First-principles data

[DFT (HSE06)] ScMoO2 (space group C2/c): HSE06 generalized Kohn–Sham gap underlying the G₀W₀ calculation = 0.29 eV
[DFT (HSE06)] FeMgO4V (space group #74), start: HSE06: HSE06 generalized Kohn–Sham gap underlying the G₀W₀ calculation = 1.31 eV